Simulation summary

DFT (r2SCAN) predicts that a single Ge ↔ Rh site swap in cubic Rh4Ba3Ge4 in I-43m, no. 217 (charge: 0) has a formation energy of a close antisite pair of 1.92 eV.
DFT (r2SCAN) predicts that trigonal Sr2H3I(10-10) in P-3m1, no. 164 (terminated by half a plane of HI, with SrH beneath) has an outward displacement of the outermost H atoms relative to the slab centre of -0.38 angstrom and an outward displacement of the outermost I atoms relative to the slab centre of 0.10 angstrom.
r²SCAN+rVV10 gives monoclinic C10H14Cl4CoN4 in C2/c, no. 15 a volume magnetization μ0M of 0.093 T.
r²SCAN with HSE06 band edges predicts that Sm on Sr's site in Sr5Ge2N6 in C2/c (site 8f at 0.16 0.41 0.72, in equilibrium with the phases into which the crystal would decompose) has a formation energy at the VBM for charge state +1 of -0.97 eV and a formation energy at the VBM for charge state 0 of 1.53 eV.
DFT (r2SCAN) predicts that tetragonal InPd2Th2(110) in P4/mbm, no. 127 (terminated by half a plane of In, with Th beneath) has an outward displacement of the outermost In atoms relative to the slab centre of -0.13 angstrom.
DFT (r2SCAN) gives the (001) surface of Zr5Ga in Cmmm (ending in 3 Zr over Zr2Ga) a work function Φ of 3.96 eV.
DFT (r2SCAN) gives tetragonal ordered Cd0.5Zn0.5GeAs2(001) in I-4, no. 82 (terminated by half a plane of As, with CdGe beneath, from the bulk band edges) an ionization potential of 5.08 eV.
hybrid DFT (HSE06) predicts that the (001) face of monoclinic YSe2 (yttrium diselenide) in P21/c, no. 14 (YSe2-terminated, with YSe2 beneath, from the bulk band edges) has an ionization potential of 4.82 eV.
DFT (r2SCAN) gives trigonal Ga2BaH2(0001) in P-3m1, no. 164 (terminated by half a plane of Ba, with H beneath) an outward displacement of the outermost Ba atoms relative to the slab centre of -0.47 angstrom.
hybrid DFT (HSE06) gives a randomly substituted solid solution of ZnSnAsP in I-42d, no. 122 an Eg to the CB edge at the BZ-boundary k-point (0.5, 0.5, 0) of 1.58 eV.
DFT (r2SCAN) predicts that a self-trapped electron in BaAs2O6 in C2/c has a self-trapping energy of 0.84 eV, a level position below the CBM of 2.61 eV, a distortion energy E_dist of 1.77 eV and a hopping activation energy Ea of 0.48 eV.
DFT (r2SCAN) gives tetragonal MgCu2GeSe4(001) in I-42m, no. 121 (terminated by half a plane of Cu, with 2 Se beneath) an outward displacement of the outermost Cu atoms relative to the slab centre of -1.13 angstrom.